Calculated properties

PBEsol + Boltzmann transport with a constant mean free path gives Ca$_5$Au$_2$ (space group No. 15) (r2SCAN-relaxed structure, b < c < a) (remark: not checked against measurements) a transverse orbital magnetoresistance Δρ/ρ (averaged over three axes, with field times mean free path at 100 T nm) of 4.4 %, a transverse orbital magnetoresistance Δρ/ρ (averaged over three axes, with field times mean free path at 1000 T nm) of 90 %, a longitudinal orbital magnetoresistance Δρ/ρ (averaged over three axes, with field times mean free path at 100 T nm) of 2.9 % and a longitudinal orbital magnetoresistance Δρ/ρ (averaged over three axes, with field times mean free path at 1000 T nm) of 46 %. r2SCAN + Boltzmann transport with a constant mean free path gives hexagonal YSi$_2$ (crystal structure from r2SCAN) (remark: not checked against measurements; the lattice has imaginary phonons at 295 K in one or more functionals) a transverse orbital magnetoresistance Δρ/ρ (averaged over three axes, with field times mean free path at 100 T nm) of 1.2 %, a transverse orbital magnetoresistance Δρ/ρ (averaged over three axes, with field times mean free path at 1000 T nm) of 35 %, a longitudinal orbital magnetoresistance Δρ/ρ (averaged over three axes, with field times mean free path at 100 T nm) of 0.87 % and a longitudinal orbital magnetoresistance Δρ/ρ (averaged over three axes, with field times mean free path at 1000 T nm) of 20 %.